| Compound | Symmetry | System | Functional | Bader charge of Ag (at the transition state) [e] | Magnetic moment of Ag (at the transition state) [μB] | Relaxation volume (at the transition state) [Å³] | Shortest Ag-Nb distance (at the transition state) [Å] |
|---|---|---|---|---|---|---|---|
| Nb | No. 229 | vacancy-mediated migration of Ag, substituting for Nb, as a complex with a vacant Nb site | r²SCAN | -0.81 | 0 | -7.5 | 2.85 |